DFT results

## CuGa2PtY (space group P4/nmm, tetragonal), scandium on the yttrium site, 1 in every 6 substituted
HSE06 hybrid DFT results
electronic DOS in a window of about ±0.4 eV centered on the Fermi energy: 0.429 states/eV per atom